Calculated properties

crystal, space group, system, functional, remark, result
"Ce:ZrO₂ in the antipolar Pbca phase, 12.5 cation% Ce", -, "epitaxially strained to the (111) plane of the polar phase at +2% biaxial strain, in its own lowest-energy orientation, single Zr₂₈Ce₄O₆₄ SQS", PBEsol, not checked against measurements, energy relative to the polar Pca21 film 8.1 meV per formula unit
monoclinic HfO2, P21/c, "Ca on Hf's site next to interstitial F, net spin 1 μB at charge -2 and 0 μB at charge -3, in a metastable form at charge -2", r²SCAN + one-dimensional multiphonon theory with HSE06 coupling, "one charge is never the lowest (negative U); the host also self-traps holes; from an extrapolated curve; near or past the s-wave limit, so it only shows fast capture; such values missed their lab check badly, and real capture can be far faster", direct multiphonon capture cross-section at 300 K (hole capture at charge -3) 3.4e-13 cm²